Computed values

Calculations on the Co6Al5Si(021) surface in Cmmm (outermost layer Co, subsurface Al and Co) with DFT (r2SCAN) yield a work function of 4.1 eV. With DFT (r2SCAN), we obtain for the (010) surface of SmMnSi2 in Cmcm (ending in Si over Sm) a work function of 4.8 eV.